Computed values

HSEsol gives Mo8WRb8Sb6TeO48 (space group C2) a ΔH_f of -1.86 eV atom⁻¹.
r2SCAN gives GeSe2 (space group P42/nmc) a ΔH_f of -0.27 eV atom⁻¹. In experiments on GeSe2 (phase not stated), the formation enthalpy is -93.2 kJ/mol (298.15 K).
r2SCAN predicts that Lu3Si6N11 (space group P4bm) has a ΔH_f of -1.49 eV atom⁻¹.
PBE0 predicts that Sc5Re2O12 (space group C2/m) has a ΔH_f of -2.94 eV atom⁻¹.
r2SCAN gives Sn6PtAc2 (space group Cmmm) a ΔH_f of -0.61 eV atom⁻¹.
r2SCAN gives NiCa2TeO6 (space group P2_1/c) a ΔH_f of -2.15 eV atom⁻¹.
r2SCAN gives Zr2Be2I (space group P63/mmc) a ΔH_f of -0.41 eV atom⁻¹.
HSE06 gives TiLa4O4Se4 (space group C2/m) a ΔH_f of -2.88 eV atom⁻¹.